Simulation summary

Q: What does rev-vdW-DF2 give for In in place of one Mo atom 5.2 Å below the Mo(111) surface (remark: this method missed its lab check on pure metals)?
A: The substitutional incorporation energy (In source: gaseous InH3 minus 3/2 H2, Mo sink: crystalline Mo) is -0.64 eV.

Task: estimate the RPBE on rescaled rev-vdW-DF2 geometries result for Ir in place of one Si atom 5.4 Å below the Si-terminated C49-TiSi2(021) surface (axes a < c < b) (remark: the same calculation in rev-vdW-DF2 missed its lab check on pure metals; the real surface would probably be partly covered by its own adatoms).
Answer: substitutional energy of Ir at the Si site (μ_Ir and μ_Si from the pure solids) 0.83 eV

Task: estimate the RPBE on rescaled rev-vdW-DF2 geometries result for a single Pt-for-Mo substitution 4.6 Å deep in the Si-terminated (10-11) slab of hexagonal MoSi2 (remark: the same calculation in rev-vdW-DF2 missed its lab check on pure metals).
Answer: substitutional energy of Pt at the Mo site (μ_Pt and μ_Mo from the pure solids) 1.21 eV

Task: estimate the rev-vdW-DF2 result for In in place of one Si atom 5.0 Å below the Ni/Si-terminated NiSi(010) surface (axes b < a < c) (remark: this method missed its lab check on pure metals).
Answer: substitutional incorporation energy (In source: gaseous InH3 minus 3/2 H2, Si sink: crystalline Si) -0.70 eV

Task: estimate the rev-vdW-DF2 result for a single Ni_Si defect in the first atomic layer of TiSi(210) (Si/Ti termination) (a > c > b) (remark: this method missed its lab check on pure metals).
Answer: substitutional formation energy referenced to ferromagnetic solid Ni and to solid Si 1.73 eV and E_seg (vs. equivalent site 5.0 Å deep, negative when this site is preferred) 0.87 eV

Q: What does RPBE on rescaled rev-vdW-DF2 geometries give for a single F_Al defect 5.7 Å beneath the Al-terminated NiAl(100) surface (structural relaxation displaces fluorine from the site) (remark: the same calculation in rev-vdW-DF2 missed its lab check on pure metals; the clean slab may be magnetic)?
A: The E_f(F_Al) vs. HF(g) − 0.5 H2(g) and solid Al is 3.82 eV.